At the r²SCAN level, the point defect Bi<sub>Mn</sub> in MnRh<sub>2</sub>O<sub>4</sub> (space group I4<sub>1</sub>/amd) (1/4 substitution) (remark: doubtful: the moment doesn't fit the electron count, so bands are partly filled on this k-mesh) shows a net spin moment of the cell of 5.043 μB and a largest spin moment on one atom of 4.401 μB. At the GGA-PBEsol level, the point defect N<sub>O</sub> (site 1 of 3) in GeSi<sub>3</sub>O<sub>8</sub> (space group C2/m) (x_N = 6.25%) shows a net spin moment of the cell of 1 μB and a largest spin moment on one atom of 0.527 μB. According to HSE, a neutral Al vacancy in zinc-blende AlP (space group F-43m) (32-atom cell) (remark: doubtful) has a net spin moment of the cell of 3 μB. According to GGA-PBEsol, a neutral Zn vacancy in Zn4GeSiO8 (space group I-4) (28-atom cell) has a net spin moment of the cell of 2 μB and a largest spin moment on one atom of 0.207 μB. According to GGA-PBE, the point defect H<sub>i</sub>[0] in beta-lithium nitride (space group P6<sub>3</sub>/mmc) (24-site supercell) (remark: doubtful: the moment doesn't fit the electron count, so bands are partly filled on this k-mesh) has a net spin moment of the cell of 0.594 μB and a largest spin moment on one atom of 0.091 μB. According to HSE, the point defect Sb<sub>Hf</sub> in HfTiS<sub>4</sub> (space group P-3m1) (x_Sb = 25%) (remark: doubtful) has a net spin moment of the cell of 0.499 μB and a largest spin moment on one atom of 0.084 μB. At the GGA-PBE level, the point defect Se<sub>Cl</sub> in a sheet of ZrNCl (zirconium nitride chloride) (1/8 substitution) (remark: doubtful: the moment doesn't fit the electron count, so bands are partly filled on this k-mesh) shows a net spin moment of the cell of 0.778 μB and a largest spin moment on one atom of 0.419 μB. At the r²SCAN level, the point defect Au<sub>Cd</sub> in cubic cesium cadmium bromide (x_Au = 25%) shows a net spin moment of the cell of 1 μB and a largest spin moment on one atom of 0.357 μB. According to GGA-PBEsol, the point defect Hf<sub>Y</sub> in YCuZnP<sub>2</sub> (space group P3m1) (1/6 substitution) (remark: doubtful) has a net spin moment of the cell of 0.307 μB and a largest spin moment on one atom of 0.068 μB. At the GGA-PBE level, Sb substituting for S in B2S2Te (space group I41md) (1 in 12) (remark: doubtful) shows a net spin moment of the cell of 0.337 μB and a largest spin moment on one atom of 0.049 μB. At the GGA-PBE level, C substituting for N (site 5 of 8) in Si3Ge3N8 (space group Pm) (12.5% C) shows a net spin moment of the cell of 1 μB and a largest spin moment on one atom of 0.353 μB. According to r²SCAN, the point defect As<sub>Te</sub> (site 6 of 6) in Mg<sub>3</sub>Cd<sub>5</sub>Se<sub>2</sub>Te<sub>6</sub> (space group Cm) (1/18 substitution) (remark: doubtful) has a net spin moment of the cell of 0.234 μB and a largest spin moment on one atom of 0.046 μB.